Calculated properties

| Crystal | Symmetry | Case | Functional | Remark | Result |
|---|---|---|---|---|---|
| amorphous InGaZnO4 of low density (5.24 g/cm³) | - | O atom (neighbours Zn at 1.98 Å (which has 4 O), In at 2.15 Å (4 O), In at 2.20 Å (5 O), In at 2.42 Å (6 O)), defect-free, quenched sample 5, rearranged to a lower form, 1 eV broadening, energy scale calibrated to ZnO's measured peak | LAK with a full core hole on r2SCAN geometries | such values missed their lab check; a learned potential made the glass | leading-edge position of the O K-edge XAS at σ_abs = 0.25 Mb 531.14 eV; O K-edge absorption centroid position in the 528–548 eV window 538.23 eV; O K-edge XANES peak energy (peak 1 of 3) 532.5 eV; absorption peak position E_peak at the O K edge (peak 2 of 3) 536.9 eV; O K-edge XANES peak position (peak 3 of 3) 544.0 eV |
| GaN | - | F_N-Al_Ga pair, charge +1, spin 1/2, about Cs symmetry, nucleus: Ga with 3 N at 1.94 Å, with the most spin | PBEsol on HSE06 geometries | this charge is never the stable one; the isotropic part lacks core polarization | Fermi contact term for ⁶⁹Ga 1284 MHz; anisotropic part (A∥ − a_iso)/2 of the ⁶⁹Ga hyperfine interaction 67.6 MHz |
| silicon oxycarbide (amorphous, 9 at% C, 0 at% H, model formula Si42C10O64) | - | reaction Si-C + CH3OH → Si-OCH3 + H-C of one molecule with one Si-C bond, for cleavage of one typical Si–C bond of length 1.93 Å, Si center bound to 2 O and 2 C, departing C bound to 4 Si, angles at C of 109°, 113° and 117° to the bond | r2SCAN+rVV10 | the glass is a bond-switching model | zero-point vibrational energy (ZPVE) correction to the saddle-point energy relative to the free molecule and the gas-free glass -0.03 eV |
| 4H-SiC(0001) surface functionalized with one OH at each top-layer Si site | - | C atom (in C6H18N3Ti; bonded to 3 H and N; one of 6 alike) of the adsorbed product of the step O-H* + Ti(NMe2)4 → O-Ti(NMe2)3* + HNMe2, θ = 1.02 nm⁻² | r2SCAN ΔSCF on r2SCAN+rVV10 geometries | its lab check passed, but had no case like this; an idealized termination; the product may have lower forms | C 1s BE (vs. E_vac of the adsorbate-free surface, one-point calibration to experiment) 290.45 eV; XPS chemical shift of C 1s from the substrate component 2.80 eV; C 1s CLS in the initial-state approximation, relative to the substrate peak 1.04 eV; C 1s XPS shift due to final-state effects, measured from the substrate's own peak 1.76 eV |
| initially clean Mo(211) after adsorption of 1.0 S atoms per nm² | - | reaction 1/2 S2(g) → S(surface), 0.97 nm² supercell | RPBE//r2SCAN+rVV10 | r2SCAN+rVV10 missed its lab check; r2SCAN+rVV10's magnetism here may be an artefact | mean ΔE_rxn from zero up to this coverage -3.01 eV |
| surface Co(CO)3(NO) splitting into Co(CO)3 and NO, all adsorbed, on Al/Co-terminated CoAl(110) precovered with 3.3 C2H5 per nm² | - | supercell area of 0.91 nm² | RPBE//rev-vdW-DF2 | the barrier may be too high, as the path starts above the reactants' lowest state; the program warned about an electronic state | forward activation barrier from the adsorbed reactant 0.65 eV; TS energy vs. gas-phase reactant -0.39 eV |
| low-cristobalite SiO2(101) (single-silanol coverage: 4.9 nm⁻²) | - | band of the torsion of OH bonded to Si (one mode per cell) at the reacting site before the step O-HfBr3* + H → O-HfBr2* + HBr (earlier: HfBr4 binds at O-H and loses Br as HBr), 1.6 nm² surface cell | rev-vdW-DF2 | such values missed their lab check in r2SCAN+rVV10 | vibrational frequency in the harmonic approximation 475 cm-1 |
| amorphous gallium zinc oxide with an atomic Ga:Zn ratio of 1:5 | - | Zn atom (bonded to 4 O; 3.22 Å from the defect) at an O vacancy (charge 0; the missing O was bonded to 1 Ga and 3 Zn; nearest metals Zn at 1.5 Å, Zn at 1.6 Å, Zn at 1.6 Å, Ga at 2.6 Å and Zn at 3.2 Å) | HSE06 on r2SCAN geometries | such values missed their lab check; a learned potential made the glass | ⁶⁷Zn quadrupole coupling constant (C_Q) 38.9 MHz |
| B3-type Al0.67Sc0.33N with cation-site occupancies of 4.17% Mg and 4.17% Si | - | no applied stress, one SQS realization with cell contents Al28Sc16Si2Mg2N48 | HSE06 on r2SCAN+rVV10 geometries | not checked against measurements | valence band offset relative to the wurtzite phase (anion-aligned) 0.15 eV; lowest unoccupied level relative to that of the wurtzite phase, aligned at the anions -0.58 eV |
| elementary reaction AlH2(Cp)* → AlH(Cp)* + H* at the Al/Rh-terminated (110) face of RhAl | - | - | r2SCAN+rVV10//rev-vdW-DF2 | the same calculation in rev-vdW-DF2 missed its lab check; an adsorbate's ring lies on the surface, and has nearly left its metal | forward activation barrier from the adsorbed reactant 0.05 eV |
| gaseous InCl2(NEtMe) | - | name: dichloro(ethylmethylamido)indium | G0W0@ωB97X-D3(BJ)//ωB97X-D3(BJ) | not checked against measurements | electron binding energy of occupied level 8, numbered downward from the highest with degenerate levels taken together 13.0 eV; electron binding energy of occupied level 9, numbered downward from the highest with degenerate levels taken together 13.1 eV; electron binding energy of occupied level 10, numbered downward from the highest with degenerate levels taken together 13.9 eV; electron binding energy of occupied level 11, numbered downward from the highest with degenerate levels taken together 14.3 eV; electron binding energy of occupied level 12, numbered downward from the highest with degenerate levels taken together 14.9 eV; electron binding energy of occupied level 13, numbered downward from the highest with degenerate levels taken together 15.9 eV |
| amorphous InGaZnO_x (In/Ga/Zn molar ratio 1/3/6) | - | O atom (bonded to 1 Ga and 3 Zn; 3.52 Å from the defect) at interstitial H (charge -1; as a hydroxyl; nearest metals Zn at 2.5 Å, Ga at 2.5 Å, Zn at 2.5 Å, Ga at 2.7 Å and Zn at 3.0 Å) | DFT (r2SCAN) | such values missed their lab check; a learned potential made the glass; metals trap two of the electrons, and in HSE06 such forms are almost never as stable as charge +1; includes a lasting rearrangement of the glass | ¹⁷O quadrupole coupling constant (C_Q) 1.54 MHz; quadrupole asymmetry parameter η 0.39 |
| bixbyite In2O3 | - | Mo_In-Ga_In pair, charge +2, spin 1/2, on the In site with 6 O at a mean 2.19 Å and the In site with 6 O at a mean 2.19 Å, about C1 symmetry, nucleus: Mo with 6 O at 1.82 to 2.21 Å, part of the defect and with the most spin | DD-PBE0 on HSE06 geometries | not checked against measurements | ⁹⁵Mo nuclear quadrupole coupling constant -2.74 MHz |
| the gas-phase dissociative electron attachment e⁻ + WBr6 → WBr5 + Br⁻ | - | - | CCSD(T)//ωB97X-D3(BJ) | not checked against measurements; some of this molecule's thresholds have a large triples correction | thermodynamic energy threshold E_thr at 0 K -1.98 eV |
| β-Ga2O3 | C2/m | In on Ga's site next to interstitial O, charge -1, spin 1/2, on the Ga site with 6 O at a mean 2.00 Å, about C1 symmetry, nucleus: O with 3 Ga at 1.86 to 1.92 Å, 2.15 Å from the atom with the most spin | hybrid DFT (HSE06) | this charge is never the stable one | oxygen-17 hyperfine interaction tensor eigenvalue closest to zero -27.4 MHz; intermediate-magnitude principal value of the ¹⁷O hyperfine tensor -28.2 MHz; largest-magnitude principal value of the ¹⁷O hyperfine tensor -117 MHz; core contribution to the ¹⁷O Fermi contact term 24.8 MHz |
| amorphous InGaZnO_x (In/Ga/Zn molar ratio 5/1/3) | - | Zn atom (bonded to 4 O; 3.04 Å from the defect) at interstitial H (charge +1; as a hydroxyl; nearest metals Zn at 2.3 Å, Zn at 2.4 Å, Zn at 2.6 Å, In at 2.8 Å and Zn at 3.0 Å) | DFT (r2SCAN) | not checked against measurements; a learned potential made the glass; without the cell's charged background, about 0.2 eV higher per unit of positive charge; with the core hole its sign may differ | Zn 1s binding energy shift in the initial-state approximation, relative to the Zn mean in the pristine film -0.07 eV; change in the atom's initial-state Zn 1s binding energy on introducing the defect 0.05 eV |